Q: What does optB88-vdW//rev-vdW-DF2 give for the dissociation of adsorbed C2H2 into adsorbed CHC and adsorbed H on the Si-terminated (021) surface of ZrSi2 (c < a < b setting) (remark: not checked against measurements)?
A: The reaction energy (each species adsorbed separately) is 0.19 eV.